compound  system  functional  remark  result
NiSi(010) (bare, space group Pnma, shortest axis b)  reaction RuCp2 → Ru(C5H5)* + C5H5* (RuCp2 = bis(cyclopentadienyl)ruthenium), surface cell area 1.13 nm²  r²SCAN+rVV10  a structure isn't fully relaxed; crowded by its periodic images; the slab has a lower form  Ru-C interatomic distance at the TS geometry (min. of 5 bonds broken in the reaction) 2.98 Å; longest ruthenium–carbon distance in the transition state among the 5 such bonds broken in the reaction 4.52 Å; lower bound on the imaginary frequency along the reaction coordinate at the transition state 105 cm-1
bare Rh(111)  reaction Ru(EtCp)2 → Ru(EtCp)* + EtCp* (Ru(EtCp)2 = bis(ethylcyclopentadienyl)ruthenium), 0.99 nm² cell  r²SCAN+rVV10  crowded by its periodic images; r2SCAN+rVV10's magnetism here may be an artefact  Ru-C interatomic distance at the TS geometry (min. of 5 bonds broken in the reaction) 2.38 Å; longest ruthenium–carbon distance in the transition state among the 5 such bonds broken in the reaction 4.64 Å; lower bound on the imaginary frequency along the reaction coordinate at the transition state 118 cm-1; ZPE correction to E_TS (reference: separated reactants) -0.15 eV
Mo(110)-(2×1)-O (0.5 ML, threefold hollow sites)  reaction Ru(EtCp)2 → Ru(EtCp)* + EtCp* (Ru(EtCp)2 = bis(ethylcyclopentadienyl)ruthenium), surface cell area 1.12 nm²  r²SCAN+rVV10  crowded by its periodic images  Ru-C interatomic distance at the TS geometry (min. of 5 bonds broken in the reaction) 2.75 Å; longest ruthenium–carbon distance in the transition state among the 5 such bonds broken in the reaction 4.50 Å; lower bound on the imaginary frequency along the reaction coordinate at the transition state 63 cm-1